DFT results

r2SCAN+SOC gives HfTiNbSn (space group P4mm) a ΔEf of -0.28 eV per atom.
PBEsol gives Gd4O4SeS (space group C2/m) an orientationally averaged effective hole mass (harmonic average) of 0.712 m_0, a Voigt–Reuss–Hill shear modulus of 62.63 GPa, a Young's modulus (Voigt–Reuss–Hill average) of 159.6 GPa, a highest zone-center phonon frequency of the computed cell of 494.2 1/cm, a maximum local spin moment of 6.852 μB and an enthalpy of mixing ΔH_mix from the P-3m1 end members Gd2O2S and Gd2O2Se of 5.252 meV per atom.
AM05 predicts that hexagonal-diamond Ge (space group P63/mmc) (+2.4% biaxial strain in the (11-20) plane, other dimensions held) has a strain energy Es of 13.22 meV per atom and an average in-plane normal stress (+ tensile, − compressive) of 3.603 GPa.
HSE06 gives LaPtSi (space group I41md) an electronic density of states near the Fermi level (within about 0.2 eV) of 0.481 states/eV per atom.